Calculated properties

Task: estimate the DFT-r2SCAN result for the (01-12) surface of Co4Si7 (R-3m) (no spin).
Answer: vacuum work function 5.1 eV

Q: What does r²SCAN+U give for Li2Ni2(SO4)3 (C2/c)?
A: The volume per atom is 12 Å³ per atom.

Task: estimate the r²SCAN with spin-orbit coupling in second variation result for FeCo2 intermetallic (P-3m1).
Answer: orbital moment mL of the most magnetic atom calculated with r²SCAN 0.043 Bohr magnetons

Task: estimate the r²SCAN+U result for copper vanadium oxide (Cu3VO6) (Cmc21).
Answer: formation energy -1.2 eV/atom